| compound | space group | theory | result |
|---|---|---|---|
| tetragonal K₃Ca₂MnBi₃ | P4/nmm | DFT-r2SCAN | D_calc 4.32 g/cm^3; energy above the lowest-energy combination of other phases 32 meV/atom; cohesive energy 2.56 eV atom⁻¹ |
| triclinic Rb₃(OH)₃·2H₂O | P1 | r2SCAN+rVV10 | volume per atom 12.1 Å3/atom |
| rhombohedral BiAlF₆ | R3̄m | DFT-r2SCAN | net magnetic moment μ 0.00 μ_B/atom |
| tetragonal BaCe₃O₄Cl₄ | P4mm | r2SCAN+D3 | net magnetic moment μ 0.17 μ_B/atom |